With PET-OMat-S (machine-learned potential), we obtain for the Ti5V7 (10-10) surface (P-3m1) (d_slab = 8.6 Å) a surface energy of 1.9 J/m². With GGA-PBEsol, we obtain for Ga13N2 (R-3m) a density of states within about 0.4 eV of the Fermi level of 0.209 states/eV per atom, a shear modulus (Hill average) of 31.30 GPa, a Young's modulus (Hill average) of 81.93 GPa, an elastic constant C11 of 114.1 GPa, an elastic constant C12 of 47.03 GPa and an elastic constant C13 of 44.50 GPa.